Simulation summary

At the LAK on r2SCAN geometries level, an O atom (neighbours Ga at 1.89 Å (which has 3 O), Zn at 1.97 Å (4 O), In at 2.04 Å (5 O); 3.16 Å from the defect) at an O vacancy (charge +1; the missing O was bonded to 2 Ga and 1 Zn; nearest metals Zn at 1.8 Å, Ga at 1.8 Å, Ga at 2.8 Å, Ga at 3.7 Å and In at 3.9 Å) in low-density amorphous InGaZnO4 (5.24 g/cm³) (remark: not checked against measurements; a learned potential made the glass; this form is never the stable one in HSE06) shows an isotropic component of the ¹⁷O hyperfine tensor of -40.9 MHz, a smallest-magnitude principal value of the ¹⁷O hyperfine tensor of -29.8 MHz, a ¹⁷O hyperfine principal value (intermediate in magnitude) of -30.0 MHz and a ¹⁷O hyperfine coupling Azz (largest-magnitude principal value) of -62.8 MHz.
At the LAK on r2SCAN geometries level, an O atom (neighbours Ga at 1.96 Å (which has 4 O), Ga at 2.00 Å (5 O), Zn at 2.01 Å (4 O), In at 2.31 Å (6 O); 2.58 Å from the defect) at interstitial H (charge 0; as H on metal; nearest metals Zn at 1.9 Å, Zn at 1.9 Å, In at 2.8 Å, In at 3.0 Å and Ga at 3.2 Å) in amorphous In-Ga-Zn-O (In:Ga:Zn = 2:3:1) (remark: a learned potential made the glass; this form is never the stable one in HSE06) shows an isotropic component of the ¹⁷O hyperfine tensor of -32.2 MHz, a smallest-magnitude principal value of the ¹⁷O hyperfine tensor of -18.0 MHz, a ¹⁷O hyperfine principal value (intermediate in magnitude) of -18.5 MHz and a ¹⁷O hyperfine coupling Azz (largest-magnitude principal value) of -60.0 MHz.
According to HSE06 on r2SCAN geometries, an O atom (neighbours Ga at 1.82 Å (which has 3 O), Zn at 1.99 Å (4 O), Zn at 2.12 Å (4 O), In at 2.28 Å (6 O); 3.05 Å from the defect) at an O vacancy (charge +1; the missing O was bonded to 1 In and 2 Ga; nearest metals Ga at 1.8 Å, In at 2.3 Å, Ga at 3.0 Å, Zn at 3.1 Å and Ga at 3.4 Å) in amorphous In-Ga-Zn-O (In:Ga:Zn = 1:1:2) (remark: not checked against measurements; a learned potential made the glass; it may ionize in a larger cell; this form is never the stable one in HSE06) has an isotropic component of the ¹⁷O hyperfine tensor of -50.4 MHz, a smallest-magnitude principal value of the ¹⁷O hyperfine tensor of -43.5 MHz, a ¹⁷O hyperfine principal value (intermediate in magnitude) of -43.8 MHz and a ¹⁷O hyperfine coupling Azz (largest-magnitude principal value) of -63.9 MHz.
According to r2SCAN, an O atom (neighbours Ga at 1.86 Å (which has 4 O), Ga at 1.88 Å (3 O), Zn at 1.97 Å (4 O); 2.87 Å from the defect) at an O vacancy (charge +1; the missing O was bonded to 2 Ga and 1 Zn; nearest metals Ga at 1.7 Å, Zn at 2.9 Å, Ga at 3.0 Å, Ga at 3.1 Å and Ga at 3.3 Å) in amorphous In-Ga-Zn-O (In:Ga:Zn = 1:3:2) (remark: not checked against measurements; a learned potential made the glass; this form is never the stable one in HSE06) has an isotropic component of the ¹⁷O hyperfine tensor of -79.0 MHz, a smallest-magnitude principal value of the ¹⁷O hyperfine tensor of -68.0 MHz, a ¹⁷O hyperfine principal value (intermediate in magnitude) of -69.0 MHz and a ¹⁷O hyperfine coupling Azz (largest-magnitude principal value) of -101 MHz.
At the LAK on r2SCAN geometries level, an O atom (neighbours Ga at 1.81 Å (which has 4 O), Ga at 1.96 Å (5 O), Ga at 2.01 Å (4 O); 2.83 Å from the defect) at an O vacancy holding two H (charge +1; as one H on metal and a hydroxyl; the missing O was bonded to 3 Ga; nearest metals Ga at 1.9 Å, Ga at 1.9 Å, Ga at 2.5 Å, Ga at 3.3 Å and Ga at 3.5 Å) in non-crystalline Ga2O3 (remark: not checked against measurements; a learned potential made the glass; this form is never the stable one in HSE06) shows an isotropic component of the ¹⁷O hyperfine tensor of -102 MHz, a smallest-magnitude principal value of the ¹⁷O hyperfine tensor of -88.0 MHz, a ¹⁷O hyperfine principal value (intermediate in magnitude) of -89.0 MHz and a ¹⁷O hyperfine coupling Azz (largest-magnitude principal value) of -128 MHz.
At the r2SCAN level, an O atom (neighbours Ga at 1.85 Å (which has 4 O), Ga at 1.86 Å (5 O), Ga at 1.96 Å (4 O); 2.92 Å from the defect) at an O vacancy (charge +1; the missing O was bonded to 2 Ga and 1 Zn; nearest metals Ga at 1.8 Å, Ga at 1.9 Å, Zn at 2.6 Å, Ga at 3.5 Å and Ga at 3.8 Å) in non-crystalline Ga-Zn oxide of metal composition Ga:Zn = 1:1 (remark: not checked against measurements; a learned potential made the glass; this form is never the stable one in HSE06) shows an isotropic component of the ¹⁷O hyperfine tensor of -32.3 MHz, a smallest-magnitude principal value of the ¹⁷O hyperfine tensor of -22.1 MHz, a ¹⁷O hyperfine principal value (intermediate in magnitude) of -22.1 MHz and a ¹⁷O hyperfine coupling Azz (largest-magnitude principal value) of -52.7 MHz.